DFT results

Hf5Os3 (P63/mcm) by DFT-PBE -> V/N 19.0 Å³ per atom
Na2WTcO6 (No. 2) by r2SCAN+U -> D_calc 5.71 g/cm³, decomposition energy (negative if stable) 73 meV/atom
CeMn2Si2 (I4/mmm) by DFT (r2SCAN) (remark: the magnetic order is undecided) -> maximum on-site magnetic moment 3.41 Bohr magnetons, magnitude of the spin polarisation of the Fermi-level density of states 0.0 %
Ti6Al2H (No. 225) by DFT (r2SCAN) -> magnetic moment per atom 0.00 μB per atom
VCrBe4 (F-43m) by DFT (r2SCAN) -> K0 130 GPa
MnFe4F15 (No. 5) by r2SCAN+U -> V/N 12.7 Å³ per atom
TlAlCrF7 (Pc) by r2SCAN+rVV10 -> maximum on-site magnetic moment 2.34 Bohr magnetons, μ0M 0.00 T, min(E_non-FM) − EFM -4 meV per magnetic atom
LaRhSb (No. 62) by r2SCAN+rVV10 -> V/N 23.2 Å³ per atom